DFT results

| crystal | symmetry | theory | result |
|---|---|---|---|
| VWO₅ | P4/n | HSE06+D3(BJ) | enthalpy of formation -2.2 eV/atom |
| CdHf₃N₄ | Pm3̄m | PET-MAD-S 1.6 (machine-learned potential) | wavenumber of the lowest-lying optical phonon at the Brillouin zone centre (negative if imaginary) 112.0 cm-1 |
| FeIr₄Ge₃ | P4/mmm | DFT (r2SCAN) | magnetic moment 0.5 Bohr magnetons per atom |
| Cu₂ZnGeTeS₃ | Cm | DFT (r2SCAN) | average distance from Te to its 4 nearest neighbors 2.570 angstrom; average distance from S to its 4 nearest neighbors 2.313 angstrom |